DFT results

When K7CuSi8 (space group #205) is calculated with r2SCAN, the heat of formation is -0.12 eV/atom.

Experimentally, NiSi (Pnma) has a formation enthalpy of -89.6 kJ/mol (298 K). When orthorhombic NiSi (space group #62) is calculated with PBEsol, the heat of formation is -0.59 eV/atom.

When Mg6Zn11As2Te14 (space group #42) is calculated with r2SCAN, the heat of formation is -0.65 eV/atom.

When Ta2B (space group #87) is calculated with r2SCAN, the heat of formation is -0.59 eV/atom.

When MgPt4P (space group #123) is calculated with r2SCAN, the heat of formation is -0.52 eV/atom.

When V6Cu7Al (space group #12) is calculated with r2SCAN, the heat of formation is -0.02 eV/atom.

We ran r2SCAN on Zn16GaZr18N36 (space group P3m1) and found that its heat of formation is -1.10 eV/atom.

When La2PN (space group #166) is calculated with HSE06, the heat of formation is -1.45 eV/atom.

We ran r2SCAN on Sc6B8NCl (space group R3m) and found that its heat of formation is -1.13 eV/atom.

We ran r2SCAN on Nb6HgAl (space group #129) and found that its heat of formation is -0.04 eV/atom.

When LiSr2BiSe (space group #194) is calculated with r2SCAN, the heat of formation is -1.51 eV/atom.

We ran r2SCAN on HgInAlS4 (space group #82) and found that its heat of formation is -0.80 eV/atom.

We ran PBEsol on BaSrCa5Bi2SiO6 (space group Cmcm) and found that its heat of formation is -2.43 eV/atom.

We ran r2SCAN+rVV10 on AgCoTe4 (space group #14) and found that its heat of formation is -0.10 eV/atom.

When Na12Nb4O15(O2) (space group #1) is calculated with HSE06, the heat of formation is -2.17 eV/atom.

We ran r2SCAN+rVV10 on CoTa2F12·2H2O (space group #2) and found that its heat of formation is -2.66 eV/atom.

When Ba5Lu2Hf2O11F2 (space group #139) is calculated with r2SCAN, the heat of formation is -3.62 eV/atom.

We ran r2SCAN on Sc2WMo4 (space group #139) and found that its heat of formation is 0.03 eV/atom.

We ran r2SCAN on La2NS (space group #227) and found that its heat of formation is -1.99 eV/atom.

When Nb12BeAl4BC6 (space group #174) is calculated with r2SCAN, the heat of formation is -0.46 eV/atom.

We ran HSEsol on NaTh2P3 (space group Immm) and found that its heat of formation is -1.30 eV/atom.

We ran r2SCAN+rVV10 on VCrP (space group #62) and found that its heat of formation is -0.66 eV/atom.

We ran r2SCAN on Ta5C4N (space group #166) and found that its heat of formation is -0.76 eV/atom.

We ran r2SCAN on Cu2SiS3 (space group #44) and found that its heat of formation is -0.54 eV/atom.

In experiments on GeSe (Pnma), the formation enthalpy is -50.3 kJ/mol (298.15 K). We ran r2SCAN+rVV10 on alpha-GeSe (space group Pnma) (no spin) and found that its heat of formation is -0.21 eV/atom.

We ran HSE06+D3 on Cs2LiGaAs2 (space group #51) and found that its heat of formation is -0.58 eV/atom.

When Cu2GaAlSe2S2 (space group #5) is calculated with r2SCAN+rVV10, the heat of formation is -0.74 eV/atom.

We ran r2SCAN on NaCuZnIn2Te5 (space group #19) and found that its heat of formation is -0.53 eV/atom.

When IrVO4 (space group #63) is calculated with r2SCAN+U, the heat of formation is -1.69 eV/atom.

In experiments on Pb2O3 (P21/c), the formation enthalpy is -491.7 kJ/mol (298 K). When Pb2O3 (space group #10) is calculated with r2SCAN, the heat of formation is -1.08 eV/atom.

We ran HSE06 on Cd2SiO3F2 (space group Cmc21) and found that its heat of formation is -2.18 eV/atom.

We ran r2SCAN on LiVW3S8 (space group P63/mmc) and found that its heat of formation is -1.03 eV/atom.